Computed values

Hf3ZrO8 in P1 (on the lattice of ZrTi3O8) was studied in PBE, where its hole mass (harmonic mean over directions) equals 1.806 m_e.